When GaZnCaSr (space group Amm2) is calculated with r2SCAN meta-GGA, the magnitude of the Ca quadrupole coupling constant is 1.22 MHz, the max. NQR freq. (Ca) is 0.261 MHz, the EFG tensor eigenvalue V<sub>zz</sub> for Zn is 7.12 ×10²¹ V/m², the asymmetry parameter η of the Zn EFG tensor is 0.64, the magnitude of the Zn quadrupole coupling constant is 21.0 MHz and the max. NQR freq. (Zn) is 5.89 MHz.
When Al<sub>3</sub>Ni<sub>2</sub>La<sub>2</sub> (space group C2/m) is calculated with r2SCAN meta-GGA, the magnitude of the Ni quadrupole coupling constant is 9.05 MHz and the max. NQR freq. (Ni) is 4.56 MHz.
We ran r2SCAN meta-GGA on Pt<sub>3</sub>TiLa<sub>2</sub>Ge<sub>4</sub> (space group P-4m2) and found that its magnitude of the Ti quadrupole coupling constant is 0.979 MHz and its max. NQR freq. (Ti) is 0.210 MHz.
When GeI<sub>3</sub>Cl (space group Pmn2<sub>1</sub>) is calculated with r²SCAN+rVV10, the magnitude of the Cl quadrupole coupling constant is 49.3 MHz and the max. NQR freq. (Cl) is 24.7 MHz.
We ran r2SCAN meta-GGA on beta-lithium sodium sulfate (space group P31c) and found that its magnitude of the Li quadrupole coupling constant is 0.113 MHz and its max. NQR freq. (Li) is 0.064 MHz.
When Ca<sub>2</sub>SBr<sub>2</sub> (space group R-3m) is calculated with r²SCAN+rVV10, the magnitude of the S quadrupole coupling constant is 1.58 MHz, the max. NQR freq. (S) is 0.790 MHz, the EFG tensor eigenvalue V<sub>zz</sub> for Br is -0.199 ×10²¹ V/m², the asymmetry parameter η of the Br EFG tensor is 0.00, the magnitude of the Br quadrupole coupling constant is 1.48 MHz and the max. NQR freq. (Br) is 0.742 MHz.
We ran r2SCAN meta-GGA on MnNi14Al (space group P4/mmm) and found that its magnitude of the Al quadrupole coupling constant is 0.411 MHz and its max. NQR freq. (Al) is 0.123 MHz.
When Co<sub>2</sub>Tl<sub>3</sub>LiCl<sub>8</sub> (space group P-3m1) is calculated with r²SCAN+U+rVV10, the magnitude of the Co quadrupole coupling constant is 9.09 MHz and the max. NQR freq. (Co) is 1.95 MHz.